Simulation summary

At the PBE level, hexagonal BaPbSe6V2 (space group P-6m2) shows a DOS within ~0.4 eV of EF of 0.682 states/eV per atom, an electron spin polarization in an energy window around EF of 61.71 % and a largest on-site spin moment of 0.996 Bohr magnetons.
At the SevenNet-l3i5 (machine-learned potential) level, monoclinic LuMg8Rb2Sb8Y (space group C2/m) shows a vt (polycrystal) of 1.985 km/s and an elastic-constant Debye temperature TD of 211.9 K.